Calculated properties

With r²SCAN, we obtain for Mg₄FePt₅Pd₄ (space group C2/m, #12) (close pair) a shortest distance between the two Fe atoms of 2.574 Å.
Calculations on TiRu2Si (space group Fm-3m) with WC yield a density of states within about 0.4 eV of the Fermi level of 0.068 states/eV per atom.
With SCAN+rVV10, we obtain for Ca2HgI4 (space group R-3m) an energy of formation of -1.72 eV/atom.
Calculations on a (11-20) film of KCuCl2 (about 10 Å thick (on the ordered crystal's own axes)) with HSE yield a calculated band gap of 4.78 eV.